zinc-blende gallium monoarsenide [F-43m, no. 216], As vacancy defect, net spin 1 μB at charge 0 and 0 μB at charge -1 by hybrid DFT (HSE06) (remark: one charge is never the lowest (negative U); one vibration describes it poorly; from an extrapolated curve; such barriers missed their lab check, and real ones can be far lower) → classical hole capture barrier at charge -1 from the configuration coordinate diagram 0.20 eV
β-trisilicon tetranitride, Pt at the Si position, net spin 1 μB at charge +1 and 0 μB at charge 0 by DD-r2SCAN (remark: a lower electronic state was found; such barriers missed their lab check, and real ones can be far lower) → classical hole capture barrier at charge 0 from the configuration coordinate diagram 0.24 eV, non-radiative hole-capture barrier by Marcus theory, starting from charge state 0 0.19 eV
4H-carborundum, C vacancy defect, on the quasi-cubic site of C, net spin 0 μB at charge 0 and 1 μB at charge -1 by HISS (remark: one charge is never the lowest (negative U); the carrier changes its orbital on the way; from an extrapolated curve; such barriers missed their lab check, and real ones can be far lower) → electron capture barrier E_b (classical, CCD, initial charge state q = 0) 0.00 eV
α-gallium mononitride, Ga vacancy defect, net spin 1 μB at charge -2 and 0 μB at charge -3 by hybrid DFT (HSE06) (remark: such barriers missed their lab check, and real ones can be far lower) → electron capture barrier E_b (classical, CCD, initial charge state q = -2) 0.05 eV, electron capture barrier from Marcus theory (initial charge state -2) 0.07 eV, non-radiative hole-capture barrier by Marcus theory, starting from charge state -3 1.08 eV
baddeleyite (zirconium(IV) oxide), Rh at the Zr position, net spin 1 μB at charge 0 and 0 μB at charge -1 by DD-r2SCAN (remark: the host also self-traps holes; from an extrapolated curve; such barriers missed their lab check, and real ones can be far lower) → classical hole capture barrier at charge -1 from the configuration coordinate diagram 0.74 eV
alpha-aluminum(III) oxide [R-3c, no. 167], H interstitial, net spin 1 μB at charge 0 and 0 μB at charge -1 by hybrid DFT (HSE06) (remark: one charge is never the lowest (negative U); such barriers missed their lab check, and real ones can be far lower) → electron capture barrier E_b (classical, CCD, initial charge state q = 0) 0.09 eV, electron capture barrier from Marcus theory (initial charge state 0) 0.06 eV, classical hole capture barrier at charge -1 from the configuration coordinate diagram 0.83 eV, non-radiative hole-capture barrier by Marcus theory, starting from charge state -1 0.62 eV
monoclinic HfO2 [P21/c], P on O's site, on the O site with 3 Hf neighbours at a mean 2.08 Å, net spin 0 μB at charge +5 and 1 μB at charge +4, in a metastable form at charge +4 by DD-r2SCAN (remark: it has rearranged away from the named sites; one charge is never the lowest (negative U); the host also self-traps holes; such barriers missed their lab check, and real ones can be far lower) → classical hole capture barrier at charge +4 from the configuration coordinate diagram 0.16 eV, non-radiative hole-capture barrier by Marcus theory, starting from charge state +4 0.26 eV
A-type lanthanum sesquioxide, Mn at the La position, net spin 3 μB at charge +1 and 4 μB at charge 0, in a metastable form at charge +1 by DFT (r2SCAN) (remark: one charge is never the lowest (negative U); may be a broken-symmetry spin state; one vibration describes it poorly; the host also self-traps holes; from an extrapolated curve; such barriers missed their lab check, and real ones can be far lower) → classical hole capture barrier at charge 0 from the configuration coordinate diagram 0.14 eV, non-radiative hole-capture barrier by Marcus theory, starting from charge state 0 0.09 eV
monoclinic indium gallium zinc oxide [P2/m, no. 10], Se at the O position, with its cations ordered, on the O site with 1 Ga + 3 In neighbours at a mean 2.15 Å, net spin 0 μB at charge +4 and 1 μB at charge +3 by DD-r2SCAN (remark: it has rearranged away from the named sites; one charge is never the lowest (negative U); an unsure charge correction; such barriers missed their lab check, and real ones can be far lower) → classical hole capture barrier at charge +3 from the configuration coordinate diagram 0.00 eV
HfZrO4 [Pc], vacancy of Zr, net spin 1 μB at charge -3 and 0 μB at charge -4, in a metastable form at charge -4 by hybrid DFT (HSE06) (remark: one charge is never the lowest (negative U); the carrier changes its orbital on the way; the host also self-traps holes; from an extrapolated curve; such barriers missed their lab check, and real ones can be far lower) → classical hole capture barrier at charge -4 from the configuration coordinate diagram 0.02 eV
bixbyite diindium trioxide [Ia-3, no. 206], P at the O position, net spin 1 μB at charge +2 and 0 μB at charge +1 by HISS (remark: it has rearranged away from the named sites; one charge is never the lowest (negative U); the host also self-traps holes; from an extrapolated curve; such barriers missed their lab check, and real ones can be far lower) → classical hole capture barrier at charge +1 from the configuration coordinate diagram 0.44 eV
alpha-quartz silicon(IV) oxide [P3221, no. 154], N at the O position, net spin 1 μB at charge 0 and 0 μB at charge -1 by HISS (remark: such barriers missed their lab check, and real ones can be far lower) → electron capture barrier E_b (classical, CCD, initial charge state q = 0) 1.63 eV, electron capture barrier from Marcus theory (initial charge state 0) 1.66 eV, classical hole capture barrier at charge -1 from the configuration coordinate diagram 2.06 eV, non-radiative hole-capture barrier by Marcus theory, starting from charge state -1 1.77 eV